Computed values

We ran r2SCAN meta-GGA on Ca$_4$Gd$_3$I$_{17}$ (calcium gadolinium iodide) in Cm, No. 8 and found that its volume is 47.4 Å³/atom.
When CuAsS$_2$ in I-42d, No. 122 is calculated with r2SCANh, the volume is 21.1 Å³/atom.